Crystal; Symmetry; System; Functional; Remark; Result
SiGe7; P-4m2, tetragonal; -; HSE12; -; lowest optical-branch frequency at the BZ center (negative for an imaginary mode) 77.23 cm⁻¹
Mo2ZrN; Cmmm; on the lattice of Hf2ZrN; MACE-MPA-0 (machine-learned potential); -; lowest optical-branch frequency at the BZ center (negative for an imaginary mode) -45.02 cm⁻¹
CrAs2; C2/m, monoclinic; +4.5% strain along [001], no Poisson relaxation; DFT-PBEsol; -; lowest optical-branch frequency at the BZ center (negative for an imaginary mode) 122.4 cm⁻¹
LaNiBi; F-43m; -; HISS+SOC; -; lowest optical-branch frequency at the BZ center (negative for an imaginary mode) 112.8 cm⁻¹
KLi2SbS4; I-42m, tetragonal; -; DFT-PBEsol; -; "lowest optical-branch frequency at the BZ center (negative for an imaginary mode) 82.18 cm⁻¹; average ε_∞ 4.720; directionally averaged long-wavelength refractive index 2.172; birefringence n_∥ − n_⊥ relative to the optic axis -0.010"
HfAuPtZn; F-43m, cubic; -; DFT-HSE06; -; lowest optical-branch frequency at the BZ center (negative for an imaginary mode) 64.60 cm⁻¹
SnGeSi6; Pmm2, orthorhombic; shear strain of +4.5% between the [010] and [001] directions; DFT-r2SCAN; -; lowest optical-branch frequency at the BZ center (negative for an imaginary mode) 77.14 cm⁻¹
Ti3NbGa2N2; P3m1, trigonal; -; DFT-r2SCAN; -; lowest optical-branch frequency at the BZ center (negative for an imaginary mode) 94.04 cm⁻¹
Co2RuAl3; P4/mmm, tetragonal; -; MACE-MPA-0 (machine-learned potential); -; lowest optical-branch frequency at the BZ center (negative for an imaginary mode) 131.2 cm⁻¹
AlB3As4; R3m, rhombohedral; -; DFT-PBEsol; -; lowest optical-branch frequency at the BZ center (negative for an imaginary mode) 66.97 cm⁻¹
MgSrF2; R-3m, rhombohedral; -; DFT (LDA); -; lowest optical-branch frequency at the BZ center (negative for an imaginary mode) 85.98 cm⁻¹
HgAsAlSeTe3; P1, triclinic; -; PET-OMAD-S (machine-learned potential); -; lowest optical-branch frequency at the BZ center (negative for an imaginary mode) 35.98 cm⁻¹
Pb3Ge5; Amm2, orthorhombic; biaxially strained by +2.25% in the (010) plane, cell otherwise fixed; DFT-r2SCAN; -; lowest optical-branch frequency at the BZ center (negative for an imaginary mode) 28.27 cm⁻¹
Ba2LaNbO6; I4/m; +1.6% uniaxial strain along [100]; DFT-r2SCAN; -; lowest optical-branch frequency at the BZ center (negative for an imaginary mode) -64.44 cm⁻¹
MgGa2PbN4; Pmm2, orthorhombic; -; DFT-PBEsol; -; lowest optical-branch frequency at the BZ center (negative for an imaginary mode) 96.85 cm⁻¹
CSe2; Cmce, orthorhombic; at a pressure of 1.5 GPa; PET-OMAD-S+D3(BJ) (machine-learned potential); doubtful: it relaxed to a cell whose proportions differ from the given one's by over 8%; lowest optical-branch frequency at the BZ center (negative for an imaginary mode) 46.04 cm⁻¹